DFT results

magnetite (Fe3O4) [Fd-3m], at 5 GPa / PBEsol (remark: doubtful: the run may have ended in a false, metastable or unconverged electronic or spin state) / lowest optical phonon at the zone centre (negative if imaginary): 172.8 cm⁻¹